DFT results

r2SCAN meta-GGA run on BaAl3 (space group I41/amd) finished: heat of formation = -0.3 eV atom⁻¹
GGA-PBEsol run on 0.92-micron-thick Ga4AsP3 with 1E15/cm³ doping finished: formation energy with respect to the binary compounds = 6.5 meV per atom
r2SCAN meta-GGA run on Nb1 Pd8 Ti1 (space group #38) finished: cell volume per atom = 15 A^3/atom
r2SCAN meta-GGA run on L12 YAl3 finished: cell volume per atom = 19 A^3/atom
r2SCAN meta-GGA run on Ga1 Hf1 Ir1 (space group #189) (remark: the magnetic order is undecided) finished: maximum local magnetic moment = 0.18 μ_B, Js = 0.02 T, magnitude of the spin polarisation P at the Fermi energy = 47 %, energetic preference for ferromagnetism over the lowest-lying alternative ordering = 2 meV per magnetic atom
r²SCAN+rVV10 run on Ag2 S1 (space group #19) finished: heat of formation = -0.1 eV atom⁻¹; vs lab value: Ag2 S1 (α): formation enthalpy = -32.6 kJ/mol, or -0.113 eV/atom (298.15 K)
r2SCAN meta-GGA run on NaMgF3 (space group Pnma) finished: calculated smallest direct gap = 8.04 eV
r2SCAN meta-GGA run on Os1 Si1 Th1 (space group #129) finished: ρ_calc = 11.99 g/cm3, decomposition energy ΔEd (compound minus competing phases) = -10 meV per atom, cohesive energy Ec = 6.95 eV atom⁻¹, total density of states (TDOS) at EF = 0.39 per eV per atom
RPBE run on SmMgNi4 (space group F-43m), (111) surface finished: Ead of C using RPBE = 1.63 eV, Ead of O using RPBE = -1.31 eV, RPBE adsorption energy difference E_ads(C) − E_ads(O) = 2.95 eV
r2SCAN meta-GGA run on Ga1 Hf1 Sb1(001) (space group #129) finished: γ_surf = 0.6 J/m²
HSE06 hybrid DFT run on SrBe2N2 (space group I4/mcm) finished: calculated band gap = 3.1 eV
r²SCAN+rVV10 run on elpasolite Cs2NaHoCl6 (remark: 4f moments left out) finished: net magnetic moment μ = 0.0 μB/atom
LDA run on mixed Br/Cl-terminated 3C-SiC(111) (Si face, Br:Cl = 2:1, ε = −2%) finished: surface grafting energy = -0.0498 eV per site, surface ionization potential = 6.31 eV, electron affinity energy = 5.14 eV
HSE06 hybrid DFT run on threefold vacancy beside Sc in HfO2 at Δμ(O) = −2.8 eV finished: relaxation energy E_rel of the first electron = 1.18 eV, optical trap depth E_opt for the first electron = 2.92 eV, binding energy E_bind = 0.913 eV
r²SCAN+rVV10 run on Cu1 H2 Li1 Pd2(131) (space group #65) finished: γ_surf = 1.2 J/m²
r²SCAN+rVV10 run on Ba1 Ga2 Si1 Te6(110) (space group #23) finished: γ_surf = 0.2 J/m²